| crystal | symmetry | functional | electron effective mass [m0] | lab value |
|---|---|---|---|---|
| kyawthuite (BiSbO4) | C2/c | r²SCAN | 0.80 | - |
| rhombohedral Ac3InO6 | R-3 | r²SCAN | 0.39 | - |
| cubic Mn3As2 | Pn-3m | r²SCAN+rVV10 | 1.05 | - |
| rhombohedral CaAlSnN3 | R3m | r²SCAN | 0.49 | - |
| orthorhombic ScSeI | Pmmn | r²SCAN+rVV10 | 1.65 | - |
| tetragonal CsInSe2 | I-42d | r²SCAN+rVV10 | 0.35 | - |
| calcite-type zinc carbonate | - | r²SCAN | 0.71 | - |
| trigonal AgBr (silver bromide) | P-3m1 | r²SCAN | 0.31 | AgBr (phase not stated): electron mass = 0.288 m_e (4.2 K) |